Calculated properties

[PET-OMAD-S (machine-learned potential)] sodium (Na) (space group #229), at 2 GPa: bulk modulus B0 = 15 GPa; vs measured: Na (Im-3m) at ambient pressure: bulk modulus 6.2 GPa (298 K)
[PET-OMAD-S (machine-learned potential)] MoTiN (space group #119): bulk modulus B0 = 221 GPa
[PET-MAD-S 1.6 (machine-learned potential)] Al₂WNb₃C₂ (space group #156): bulk modulus B0 = 187 GPa
[GGA-PBEsol] rock-salt titanium nitride (space group #225): bulk modulus B0 = 302 GPa; vs measured: bulk modulus 318 GPa (rock-salt)
[PET-OMAD-S (machine-learned potential)] MoTaN (space group #129): bulk modulus B0 = 307 GPa
[GGA-PBEsol] La₂AsP (space group #123): bulk modulus B0 = 74 GPa
[PET-OMAD-S (machine-learned potential)] TiHf₃C₄ (space group #221): bulk modulus B0 = 235 GPa
[GGA-PBEsol] cubic antiperovskite rubidium auride oxide: bulk modulus B0 = 18 GPa